Simulation summary

compound	system	functional	force on O at 6.75 fs (positive back toward the surface) [eV/Å]	force on O at 14.6 fs (positive back toward the surface) [eV/Å]	force on O at 27.37 fs (positive back toward the surface) [eV/Å]	force on O at 48.18 fs (positive back toward the surface) [eV/Å]	force on O at 79.83 fs (positive back toward the surface) [eV/Å]	force on O at 109.83 fs (positive back toward the surface) [eV/Å]
(101) surface of α-cristobalite (SiO2) with 4.9 F nm⁻²	recoil ejection of O from the surface, kick 50° from the outward normal at a random open azimuth to the O atom, which has 2 O-Si bonds to the surface and lies 1.42 Å below the highest atom, 1.63 nm² cell at 0 K, one trajectory after a recoil of 14.05 eV	r2SCAN molecular dynamics	2.80	4.68	1.67	0.51	-0.12	-0.15